First-principles data

AMSET (r²SCAN's bands fitted to HSE06's, with spin-orbit coupling) predicts that wadeite-type potassium tetrasilicate (temperature: 300, bands: hse06, carriers: holes, doping: 19) has a p-type Seebeck coefficient S (10¹⁹ cm⁻³, 300 K, AMSET) of 454 uV/K, a maximum p-type power factor at room temperature from AMSET of 17.6 μW/(cm K²) and a ZT_max (p-type, T = 300 K, κph assumed) of 0.35.

AMSET (r²SCAN's bands fitted to HSE06's, with spin-orbit coupling) gives Li2Ca2Se3 (R-3m) (temperature: 300, bands: hse06, carriers: holes, doping: 19) a p-type Seebeck coefficient S (10¹⁹ cm⁻³, 300 K, AMSET) of 290 uV/K.

AMSET (r²SCAN's bands fitted to HSE06's, with spin-orbit coupling) predicts that PX-phase lead titanate (temperature: 300, bands: hse06, carriers: holes, doping: 19) has a p-type Seebeck coefficient S (10¹⁹ cm⁻³, 300 K, AMSET) of 255 uV/K, a maximum p-type power factor at room temperature from AMSET of 5.0 μW/(cm K²) and a ZT_max (p-type, T = 300 K, κph assumed) of 0.12.

AMSET (r²SCAN's bands fitted to HSE06's, with spin-orbit coupling) predicts that KLiS (P4/nmm) has a p-type Seebeck coefficient S (10¹⁹ cm⁻³, 300 K, AMSET) of 409 uV/K, an AMSET-predicted p-type electrical conductivity at a carrier density of 10¹⁹ cm⁻³ and T = 300 K of 8 S/cm, a second-best-axis μp at room temperature computed with AMSET of 6 cm2/V·s, a polar optical phonon scattering rate of holes in the pure crystal at room temperature of 249.3 per ps and a polar optical phonon (POP) fraction of intrinsic hole scattering at room temperature of 97 %.

AMSET (r²SCAN's bands fitted to HSE06's, with spin-orbit coupling) predicts that ZnBe4S5 (Cm) (temperature: 300, bands: hse06, carriers: holes, doping: 19) has a p-type Seebeck coefficient S (10¹⁹ cm⁻³, 300 K, AMSET) of 299 uV/K, a maximum p-type power factor at room temperature from AMSET of 10.8 μW/(cm K²) and a ZT_max (p-type, T = 300 K, κph assumed) of 0.26.